DFT results

- jeppeite (Ti6K2O13) in C2/m, monoclinic: r2SCAN net magnetic moment μ 0.00 μB/atom
- chalcopyrite-ordered GaInAs2: r²SCAN+rVV10 net magnetic moment μ 0.00 μB/atom
- Fe6Sr2O11 in P1, triclinic: r²SCAN+U net magnetic moment μ 0.00 μB/atom
- BiAgTe2 in P3m1, trigonal: r²SCAN+rVV10 net magnetic moment μ 0.00 μB/atom
- CuMnP in P-62m, hexagonal: PBE net magnetic moment μ 0.00 μB/atom
- Ga6TbLi in Fm-3m, cubic: r2SCAN (remark: 4f moments left out) net magnetic moment μ 0.00 μB/atom
- Ba2LaPuO6 in P21/c: r2SCAN net magnetic moment μ 0.00 μB/atom
- MnKCl3 in Pnma, orthorhombic: r²SCAN+U net magnetic moment μ 0.00 μB/atom
- HfCuTlTe3 in Cmmm, orthorhombic: r²SCAN+rVV10 net magnetic moment μ 0.00 μB/atom
- Sn2Cu2VTi in P63/mmc, hexagonal: r2SCAN net magnetic moment μ 0.00 μB/atom
- Hg4CsCl5 in I4/mmm, tetragonal: PBE net magnetic moment μ 0.00 μB/atom
- Te2I in P4/mmm, tetragonal: r²SCAN+rVV10 net magnetic moment μ 0.00 μB/atom
- Zn2Ru3La in P6/mmm, hexagonal: r2SCAN net magnetic moment μ 0.00 μB/atom
- InBiS3 in Pnma, orthorhombic: r2SCAN net magnetic moment μ 0.00 μB/atom
- Ruddlesden-Popper Sr2HfO4 in I4/mmm: PBE0 net magnetic moment μ 0.00 μB/atom
- NbSe2Cl2 in C2/m, monoclinic: vdW-DF-cx net magnetic moment μ 0.00 μB/atom